{"compound": "gas-phase DEA reaction CHFCl2 + e⁻ → CHFCl + Cl⁻", "method": "PBE0-D3(BJ)//ωB97X-D3(BJ)", "remark": "not checked against measurements", "thermodynamic energy threshold E_thr at 0 K [eV]": -0.17}